DFT results

With r²SCAN+D3(BJ)-ATM, we obtain for rhombohedral Mg3In2O6 (R3m) (remark: doubtful) a hole effective mass (harmonic mean over directions) of 2.444 m_e.